First-principles data

[PBEsol] AlPO4 (aluminum phosphate) (I-4, No. 82), (1 0 0) slab, film thickness 10.1 Å: ionization energy = 8.4 eV
[MS2] AgAuPb8 (C222, No. 21): density of states within about 0.4 eV of the Fermi level = 0.465 states/eV per atom